compound; space group; case; functional; remark; electron effective mass m* [m₀]; experiment
Ga3As2N; -; nanosheet; r²SCAN; -; 0.10; -
RuAs4; P21/c; -; r²SCAN; doubtful: the gap is so narrow that the bands may be inverted; 0.36; -
AlNbO4; P21; -; PBE; doubtful; 2.55; -
arsenopyrite FeAsS; -; (001) biaxial strain, ε∥ = -2.25%, ε⊥ = 0; r²SCAN; -; 2.09; -
ScPb2NbO6; Pmm2; biaxial ε∥ = -3%, (010) plane; PBE; doubtful; 1.06; -
YScInN3; P3m1; -; PBE; -; 0.48; -
ordered Ga0.75Al0.25N; R-3m; biaxial ε∥ = +1.5%, (0001) plane; PBE+D4; -; 0.25; -
MgZnO2; P-4m2; -0.8% biaxial strain in the (110) plane; PBE; -; 0.27; -
h-BN; P63/mmc; -1% strain applied along the [11-20] axis; GFN1-xTB (tight binding); -; 0.71; -
MgCdZn2O4; Cm; biaxial ε∥ = +2%, (001) plane; PBE; -; 0.16; -
PbBeSSe; P63mc; -; r²SCAN; -; 0.36; -
Bi2Sb2S3Te3; Cm; biaxial ε∥ = -2%, (010) plane; PBE+D3(BJ); -; 0.18; -
W3MoO12; P4; -2% uniaxial strain along [001]; PBE; doubtful; 0.23; -
alpha-HgS; -; biaxial ε∥ = -2.25%, (10-10) plane; PBE+D3; -; 0.72; unstrained HgS (β, F-43m): electron mass 0.028 m_e
ordered Ga0.5Al0.5N; C2; -; rSCAN; -; 0.26; -
Sn3SiO8; Immm; +2.25% biaxial strain in the (001) plane; revPBE; -; 0.20; -
Al2Ga2SiO8; C2/m; -0.8% uniaxial strain along [100]; LDA; -; 0.38; -
Ba2SrTi3O9; P4mm; -2.4% biaxial strain in the (001) plane; PBEsol; -; 0.57; -
GeC3O8; C2; -; PBEsol; -; 0.87; -
AgTa3O8; Pmmn; -; PBEsol; -; 1.11; -
ordered In0.5Ga0.5S; P-6m2; biaxial ε∥ = -1%, (0001) plane; PBE+D3(BJ); -; 0.17; -
K4ZnAsP; R3m; -1.5% strain applied along the [11-20] axis; PBEsol; -; 0.25; -
alpha-NaS; P-62m; -; GLLB-SC; -; 0.42; -
Ti2N2O; Cmc21; -1.5% biaxial strain in the (010) plane; AM05; -; 0.85; -